Calculated properties

DFT-r2SCAN run on YCuAs2 in P4/nmm, (100) surface, 3.9 Å film finished: mean distance to the nearest neighbour = 2.559 Å, distance between the film's outermost nuclei = 3.334 Å, shortest distance between two atoms = 2.430 Å
DFT-PBEsol run on CoCu(100) slab in C2/m, 10.1 Å thin film finished: mean distance to the nearest neighbour = 2.395 Å, distance between the film's outermost nuclei = 8.242 Å, shortest distance between two atoms = 2.343 Å
DFT-PBEsol run on Ag2Ni3Sn2(001) slab in C2/m, 10.0 Å thin film finished: mean distance to the nearest neighbour = 2.507 Å, distance between the film's outermost nuclei = 8.216 Å, shortest distance between two atoms = 2.408 Å
DFT-PBE run on bcc elemental iron(001) slab, 11.3 Å thin film finished: mean distance to the nearest neighbour = 2.447 Å, distance between the film's outermost nuclei = 9.996 Å, shortest distance between two atoms = 2.439 Å
DFT-PBEsol run on GeN4Si2(010) slab in P2_1/m, 4.4 Å thin film finished: mean distance to the nearest neighbour = 1.709 Å, distance between the film's outermost nuclei = 3.685 Å, shortest distance between two atoms = 1.621 Å
DFT-PBEsol run on NbPZr(001) slab in Pnma, 12.4 Å thin film finished: mean distance to the nearest neighbour = 2.568 Å, distance between the film's outermost nuclei = 10.61 Å, shortest distance between two atoms = 2.505 Å
DFT-r2SCAN run on Mg2SSe in P4/mmm, (110) surface, 5.3 Å film finished: mean distance to the nearest neighbour = 2.575 Å, distance between the film's outermost nuclei = 3.119 Å, shortest distance between two atoms = 2.475 Å
DFT-PBE run on AsGa2InP2, slab cut parallel to the (100) plane, ca. 8 Å thick, in the ordered crystal's own setting, outermost As sites occupied by Sb finished: mean distance to the nearest neighbour = 2.425 Å, height between the outermost atoms = 7.421 Å, distance from a replaced site to the nearest atom of the rest of the film = 2.647 Å